Simulation summary

compound  space group  system  functional  computed lowest direct bandgap [eV]
Sr₂SeBr₂  R-3m  isolated sheet, 3L  LDA (VWN)  3.424
AgAlO2  P63/mmc  (10-10) surface, 7.5 Å film  PBEsol  2.171
SnGeBi₂Se₅(010) surface  Cm  film 8.7 angstroms in thickness  SCAN+rVV10  0.437
MgS₂  R-3m  -  WC  0.972
SrAg2Te2  I4/mmm  (100) surface, 8.4 Å film  HSE06  1.087
Pb3SSeTe  P21/m  (110) surface, 7.7 Å film  HSE06  1.926
Ga₃N₂P(100) surface  Imm2  film 5.1 angstroms in thickness  PBEsol  1.433
Cs₂SbOF₅(100) surface  I4mm  film 12.6 angstroms in thickness  HISS  5.977